First-principles data

Compound	Symmetry	Case	Method	Remark	Result	lab value
La2Rh4FeSb3	P-4m2	-	HSE06	-	electronic DOS in a window of about ±0.2 eV centered on the Fermi energy 0.348 states/eV per atom; spin polarisation near the Fermi level -29.43 %; maximum atom-resolved spin moment 3.476 μ_B	-
sodium tantalum bismuth selenide Na₂TaBiSe₆	No. 148	-	PBEsol	-	electronic DOS in a window of about ±0.2 eV centered on the Fermi energy 0.622 states/eV per atom	-
Y3ZnN	P4/mmm	-	r2SCAN	-	electronic DOS in a window of about ±0.2 eV centered on the Fermi energy 0.886 states/eV per atom	-
hafnium titanium silicide Hf₂TiSi₂	No. 12	-	PBEsol	-	electronic DOS in a window of about ±0.2 eV centered on the Fermi energy 0.615 states/eV per atom; G_Hill 80.10 GPa; E_Hill 203.6 GPa; Poisson's ratio νH in the Hill approximation 0.271; polycrystalline longitudinal sound velocity 5.326 km/s; polycrystalline transverse sound velocity 2.985 km/s	-
platinum silicide Pt₂Si₃	No. 164	-	LDA	-	electronic DOS in a window of about ±0.2 eV centered on the Fermi energy 0.432 states/eV per atom	-
chromium orthovanadate (CrVO₄)	No. 65	-	PBEsol	doubtful	electronic DOS in a window of about ±0.2 eV centered on the Fermi energy 0.350 states/eV per atom; spin polarisation near the Fermi level 92.28 %; maximum atom-resolved spin moment 2.247 μ_B	CrVO4 (CrVO4 type, Cmcm): ordered moment = 2.1 μB (for Cr, neutron diffraction)
Zr2Si	I4/mcm	-2.4% uniaxial strain along [110]	LDA	-	electronic DOS in a window of about ±0.2 eV centered on the Fermi energy 0.586 states/eV per atom	-
platinum nickel boride Pt₂Ni₃B₂	No. 12	pressurized to 4.5 GPa	PBEsol	-	electronic DOS in a window of about ±0.2 eV centered on the Fermi energy 0.486 states/eV per atom	-
intermetallic MgTiCuGa	No. 47	-	LDA (VWN)	-	electronic DOS in a window of about ±0.2 eV centered on the Fermi energy 0.594 states/eV per atom; ⟨vF⟩ 3.777 10⁵ m/s	-
TiAl3-type Pd₃In	No. 139	uniaxial strain ε = +3% along [100]	r2SCAN	-	electronic DOS in a window of about ±0.2 eV centered on the Fermi energy 0.355 states/eV per atom; ⟨vF⟩ 7.265 10⁵ m/s; E_strained − E_unstrained 4.024 meV per atom; uniaxial stress σ (positive in tension) 2.802 GPa	-
Heusler MnCo₂Si	-	(001)-plane biaxial strain: +0.8%	SCAN	-	electronic DOS in a window of about ±0.2 eV centered on the Fermi energy 0.281 states/eV per atom; ⟨vF⟩ 5.567 10⁵ m/s; spin polarisation near the Fermi level 99.49 %; maximum atom-resolved spin moment 3.123 μ_B	unstrained MnCo2Si (Heusler, Fm-3m): ordered moment = 3.57 μB (for Mn)
SbInPAs	No. 160	pressurized to 2 GPa	LDA+SOC	-	electronic DOS in a window of about ±0.2 eV centered on the Fermi energy 0.215 states/eV per atom; ⟨vF⟩ 4.999 10⁵ m/s	-